Calculated properties

With r²SCAN, we obtain for a substitutional Se impurity at the As site ($\mathrm{Se_{As}}$) in cubic boron arsenide (charge +1) a separation between the selenium atom and each of its 4 nearest boron atoms of 2.12 Å and a Se–B bond-stretching force constant (4 nearest B neighbours) of 4.5 eV/Å².